Computed values

| Crystal | Space group | System | Theory | Remark | Isotropic ¹⁷⁷Hf hyperfine coupling a [MHz] | Axial ¹⁷⁷Hf hyperfine coupling b (A∥ = a + 2b) [MHz] |
|---|---|---|---|---|---|---|
| monoclinic hafnia | - | W–vacancy defect pair (W_Hf–Vac_O), charge -1, spin 3/2, on the O site with 3 Hf at a mean 2.08 Å, about C1 symmetry, nucleus: Hf with 6 O at 2.04 to 2.25 Å, 2.95 Å from the atom with the most spin | DFT-HSE06 | hardly checked against measurements for such a metal; the isotropic part lacks core polarization | -15.9 | 0.52 |
| alpha-quartz silicon dioxide | - | Hf–Zr defect pair (Hf_Si–Zr_Si), charge -1, spin 1/2, about C1 symmetry, nucleus: Hf with 4 O at 1.92 to 1.95 Å, part of the defect, 3.06 Å from the atom with the most spin | PBEsol on HSE06 geometries | hardly checked against measurements for such a metal; a lower, rearranged state exists; the isotropic part lacks core polarization | 154 | 14.0 |
| HfZrO4 | Pc | Si on Hf's site next to W on Hf's site, polar orthorhombic phase, Hf and Zr in alternate (001) planes, charge -1, spin 3/2, about C1 symmetry, nucleus: Hf with 7 O at 2.04 to 2.31 Å, 3.44 Å from the atom with the most spin | DFT-HSE06 | hardly checked against measurements for such a metal; the isotropic part lacks core polarization | 4.92 | 0.21 |
| HfSiO4 | I41/amd | P on Si's site next to Ti on Hf's site, charge -3, spin 1, about C1 symmetry, nucleus: Hf with 8 O at 2.11 to 2.35 Å, 3.55 Å from the atom with the most spin | r2SCAN on HSE06 geometries | hardly checked against measurements for such a metal; the isotropic part lacks core polarization | 4.67 | -0.14 |